cubic Y2O3 in Ia-3, vacancy of Y, charge -3, on the Y site with 6 O at 2.28 Å, atom: Y with 6 O at 2.14 to 2.42 Å, 3.5 Å from the defect; r2SCAN meta-GGA; ground-state q_Bader(Y) 2.19 e; change in Y Bader charge relative to the perfect crystal -0.01 e